Computed values

HSE gives the iron-sulfur pair (FeGa–SO) in monoclinic Ga<sub>2</sub>O<sub>3</sub> (charge +2, spin 5/2, on the O site with 3 Ga at a mean 1.91 Å and the Ga site with 6 O at a mean 2.00 Å, about C1 symmetry, nucleus: Ga with 4 O at 1.84 to 1.86 Å, 3.37 Å from the atom with the most spin) (remark: the isotropic part lacks core polarization) a principal value of A(⁶⁹Ga) closest to zero of 5.74 MHz, an intermediate-magnitude principal value of the ⁶⁹Ga hyperfine tensor of 6.26 MHz and a ⁶⁹Ga A-tensor eigenvalue of largest magnitude of 8.58 MHz.

HSE predicts that the manganese-phosphorus pair (MnGa–PN) in wurtzite GaN (charge 0, spin 2, about C3v symmetry, nucleus: Ga with 4 N at 1.92 to 1.96 Å, 3.25 Å from the atom with the most spin, mean of 6 alike) (remark: the isotropic part lacks core polarization) has a principal value of A(⁶⁹Ga) closest to zero of 15.1 MHz, an intermediate-magnitude principal value of the ⁶⁹Ga hyperfine tensor of 15.9 MHz and a ⁶⁹Ga A-tensor eigenvalue of largest magnitude of 18.6 MHz.